Calculations on the (100) surface of Sr4PtZr3O12 in P-1 (ending in O over O and O, from the bulk band edges) with HSE yield an E_vac − E_CBM of 2.71 eV. With r²SCAN, we obtain for orthorhombic TiNiSi (001) (terminated by Ni over Si) a γ_surf of 2.72 J/m². Calculations on P_N–Ca_Ga in GaN with r²SCAN (remark: Ca_Ga–P_N can rearrange into a lower defect) yield a charge-state transition level (1+/0) referenced to the VBM of 0.30 eV and a charge-state transition level (0/1-) referenced to the VBM of 0.66 eV. With r2SCAN with HSE06 band edges, we obtain for Si_N in beta-CuSCN in P63mc an unpaired electron number in the q = +1 state of 0.00, an unpaired electron number in the q = 0 state of 1 and an unpaired electron number in the q = -1 state of 0.00. Calculations on rhombohedral Sb in R-3m with r2SCAN+rVV10 yield an E_exf of 23.4 meV Å⁻², an energy of exfoliation of 190 meV/atom and an E_exf (unrelaxed layer) of 32.5 meV Å⁻². Calculations on a substitutionally disordered alloy of Cu2HgSnTeS3 in I-42m with r2SCAN+rVV10 yield an atomic volume of 23.0 Å3/atom. Calculations on tetragonal Ca3Mn2O6 (001) in I4/mmm (terminated by Mn over 2 O, from the bulk band edges) with HSE yield an IP of 4.62 eV. Calculations on a random alloy of LaY0.75In0.25O3 in Pnma with r²SCAN yield a mixing energy per atom (ΔE_mix) of 3.3 meV/atom, an interaction parameter Ω of 0.088 eV per shared site, a crystal density of 6.26 g/cm^3 and an excess volume relative to Vegard's law of 0.0 %. Calculations on Cr on Hf's site in HfO2 in Pca21 with r2SCAN with HSE06 band edges yield an unpaired electron number in the q = +2 state of 0.00, an unpaired electron number in the q = +1 state of 1, an unpaired electron number in the q = 0 state of 2, an unpaired electron number in the q = -1 state of 3, an unpaired electron number in the q = -2 state of 4 and an unpaired electron number in the q = -4 state of 4. With r2SCAN+rVV10 with HSE06 band edges, we obtain for H_i in orthorhombic LiMg2InSe4 in Pmn21 (at the chemical potential limit most favorable to the defect) a formation energy with the Fermi level at midgap of 1.51 eV. Calculations on diffusion of interstitial Mo in tetragonal SnO in P4/nmm (charge state +2, unpaired electrons: 2) with r²SCAN (remark: The search reached its limit of time before it had tried every likely hop, so a lower path is likelier than usual) yield a migration barrier within the (0 0 1) plane of 1.60 eV. With r2SCAN+rVV10 with HSE06 band edges, we obtain for Sn_In in rhombohedral BiInSe3 in R3m a full width at half maximum of the emission band at 300 K for hole capture at charge 0 of 0.29 eV. With r2SCAN with HSE06 band edges, we obtain for Y_Cu in orthorhombic YCuS2 in Pnma an unpaired electron number in the q = +2 state of 0.00, an unpaired electron number in the q = +1 state of 1, an unpaired electron number in the q = 0 state of 2 and an unpaired electron number in the q = -1 state of 3. With r2SCAN+rVV10 with HSE06 band edges, we obtain for Li_i in 2H-MoS2 a charge-state transition level (1+/0) referenced to the VBM of 1.38 eV and a charge-state transition level (1+/0) under the CBM of 0.09 eV. With r2SCAN+U, we obtain for a neutral K vacancy in perovskite KNiF3 in Pm-3m (K-rich) an energy of formation of 6.38 eV. Calculations on V_Cd in cubic CdS in F-43m with r2SCAN with HSE06 band edges (remark: further charges may be stable) yield an unpaired electron number in the q = +4 state of 0.00, an unpaired electron number in the q = +2 state of 0.00, an unpaired electron number in the q = -1 state of 1 and an unpaired electron number in the q = -2 state of 0.00. Calculations on rhombohedral ZnRhF6 (0001) in R-3 (terminated by half a layer of Zn over 3 F, from the bulk band edges) with r²SCAN yield an E_vac − E_CBM of 8.25 eV. With r²SCAN, we obtain for cubic Li2PtSb (100) in F-43m (terminated by half a layer of LiSb over LiPt) a work function of 3.85 eV. Calculations on S_Cl in cubic Cs2GeCl6 in Fm-3m (at the chemical potential limit most favorable to the defect) with r2SCAN+rVV10 with HSE06 band edges yield an E_f(q = +3, E_F = E_VBM) of -2.25 eV, an E_f(q = +2, E_F = E_VBM) of -1.10 eV, an E_f(q = +1, E_F = E_VBM) of -0.32 eV, an E_f(q = 0, E_F = E_VBM) of 1.45 eV and an E_f(q = -1, E_F = E_VBM) of 4.13 eV. Calculations on neutral V_Te in rhombohedral MgZnTeSe in R3m (tellurium-rich environment) with r2SCAN+rVV10 yield an energy of formation of 3.59 eV. With r2SCAN+rVV10, we obtain for tetragonal CaBiS2F in P4/nmm a vertical distance between the top and bottom atoms of a layer of 10.66 angstrom, a layer strain upon isolation from the bulk of -0.2 %, an interlayer d-spacing of the bulk of 13.74 angstrom and a shortest interatomic distance between layers of 3.39 angstrom. Calculations on the (110) surface of Sr2SnO4 in P42/ncm (ending in Sr2SnO4 over O, from the bulk band edges) with r²SCAN yield an IP of 4.97 eV. With r²SCAN, we obtain for orthorhombic Pt2AuZn4 (001) in Cmmm (terminated by AuZn2 over Pt2Zn2) a work function of 4.69 eV. With HSE, we obtain for the (100) surface of TaRuSb in F-43m (ending in half a plane of Ru over TaSb, from the bulk band edges) an IP of 4.58 eV. Calculations on a substitutionally disordered alloy of La2SnZrO7 in Fd-3m with HSE yield a computed band gap of 5.37 eV. With HSE, we obtain for N_O–F_O in MgO a μ_spin(q = +2) of 2 Bohr magnetons, a μ_spin(q = +1) of 1 Bohr magnetons and a μ_spin(q = 0) of 0 Bohr magnetons. With RPA+ on HSE06's orbitals, we obtain for diffusion of interstitial C in hexagonal La2O3 (charge state -2) (remark: this method missed its lab check) a migration energy within the (0 0 1) plane of 1.67 eV. With r2SCAN+rVV10, we obtain for the (100) surface of Zn(BF4)2 in C2/c (ending in F over F and BF) an out-of-plane displacement of outer fluorine atoms (positive away from the slab centre) of 0.02 angstrom. With HSE, we obtain for a substitutionally disordered alloy of Cu1.917Ag1.083AsS4 in Pmn21 a computed bowing constant of the band gap of 0.54 eV. Calculations on monoclinic Ca2Sb2O2Se3 (001) in C2/m (terminated by half a layer of Se over Sb, from the bulk band edges) with HSE yield an IP of 4.70 eV. With HSE, we obtain for N on O's site next to Si on Ga's site in InGaZnO4 in P2/m (an ordered alloy) (remark: the host may rearrange around N_O(+2)) a complex binding energy (> 0 is attractive) for N_O^{2+} + Si_Ga^{1+} → (N_O–Si_Ga)^{3+} of -0.35 eV. Calculations on S_i in 8H-ZnS with HSE yield a charge-state transition level (1+/0) referenced to the VBM of 0.56 eV, a charge-state transition level (1+/0) under the CBM of 2.82 eV, a charge-state transition level (0/2-) referenced to the VBM of 3.15 eV and a charge-state transition level (0/2-) under the CBM of 0.24 eV.